CsBiF6 (R-3) | PBE0 | theoretical energy gap 6.48 eV